Calculated properties

At the r2SCAN+rVV10 on rev-vdW-DF2 geometries level, an ordered monolayer of the thiol C18H38S (R-SH → RS* + ½ H2, R = octadecyl) on bare (100)-oriented copper surface (coverage 3.94 molecules nm⁻², 1 per surface cell) (remark: not checked against measurements) shows a work function of the bare surface of 4.66 eV.